| Crystal | Space group | Case | Theory | Remark | Result |
|---|---|---|---|---|---|
| AsSeCl | #156 | - | rev-vdW-DF2 | - | min. optical phonon freq. at Γ (imag. as negative) 106.5 cm^-1 |
| Ba3RuN3 | #176 | neutral V(Ru) defect, 28-atom supercell | r2SCAN | - | DOS near E_F (about ±0.4 eV) 0.642 states/eV per atom |
| L12 Pt3Sn | Pm-3m | - | r²SCAN+SOC | - | DOS near E_F (about ±0.4 eV) 0.331 states/eV per atom |
| Cd4SnS4Se | #160 | neutral Cd(S) defect (site 1 of 4), 30-atom supercell | PBEsol | doubtful: it relaxed to a cell whose proportions differ from the given one's by over 8% | DOS near E_F (about ±0.4 eV) 0.208 states/eV per atom |